formula & space group & method & result \\
\hline
Hf4AlPb & I422 & DFT (PBEsol) & average DOS within approximately ±0.2 eV of the Fermi level 0.619 states/eV per atom; modulus of rigidity (Hill average) 66.18 GPa; Young's modulus (Voigt–Reuss–Hill average) 167.4 GPa; elastic stiffness coefficient c11 179.1 GPa; elastic stiffness coefficient c12 92.97 GPa; elastic stiffness coefficient c13 73.41 GPa \\
MgDyAlPb2 & P3m1 & PET-OMat-S (machine-learned potential) & incompressibility 47 GPa \\